Calculated properties

Hg$_{2}$SiTe$_{4}$ (I$\bar{4}$2m), (101) slab, 11.1 Å film; HSE06; conduction band minimum below the vacuum level: 3.84 eV
BaSe$_{2}$Zn (Pnma), (001) slab, 7.6 Å film; HSE06; conduction band minimum below the vacuum level: 2.76 eV
Ag$_{2}$SnTe$_{3}$ (Fdd2), (010) slab, 20.3 Å film; HSE06; conduction band minimum below the vacuum level: 4.64 eV
O$_{3}$SiV (C2/c), (001) slab, 7.4 Å film; HSE06 (remark: not the ground state); conduction band minimum below the vacuum level: 4.22 eV
FrGaSSe (P$\bar{1}$), (100) slab, 5.5 Å film; PBEsol; conduction band minimum below the vacuum level: 2.27 eV
SrAs2O6 (P63/mcm), (10-11) surface, 3.9 Å film; r2SCAN; conduction band minimum below the vacuum level: 3.92 eV
Se$_{3}$Ta$_{2}$ (P2$_{1}$/m), (010) slab, 5.0 Å film; HSE06; conduction band minimum below the vacuum level: 3.95 eV
PbS$_{2}$SeSn$_{2}$ (Cmc2$_{1}$), (100) slab, 11.3 Å film; HISS; conduction band minimum below the vacuum level: 3.45 eV
MgSeTe$_{3}$Zn$_{3}$ (Cm), (010) slab, 6.4 Å film; HISS; conduction band minimum below the vacuum level: 3.04 eV
IrKS$_{2}$ (R$\bar{3}$m), (11$\bar{2}$0) slab, 7.4 Å film; LDA; conduction band minimum below the vacuum level: 3.37 eV
Cl$_{6}$CrRbV (P312), (11$\bar{2}$0) slab, 9.3 Å film; HSE12s (remark: doubtful: the result may owe much to the strain of another method's geometry); conduction band minimum below the vacuum level: 5.28 eV
SrAuP (P-6m2), (11-20) surface, 4.3 Å film; r2SCAN; conduction band minimum below the vacuum level: 2.65 eV
wurtzite LiBr (P63mc), (10-10) surface, 10.7 Å film; PBEsol; conduction band minimum below the vacuum level: 2.19 eV
CdClO$_{2}$Sb (P2$_{1}$/m), (010) slab, 10.0 Å film; HSE06; conduction band minimum below the vacuum level: 3.20 eV
Ag$_{4}$Se$_{4}$Si (Cm), (010) slab, 17.6 Å film; r2SCAN; conduction band minimum below the vacuum level: 5.29 eV
CuPt-ordered InGaSb2 (R3m), (11-20) surface, 8.9 Å film; PBEsol; conduction band minimum below the vacuum level: 3.98 eV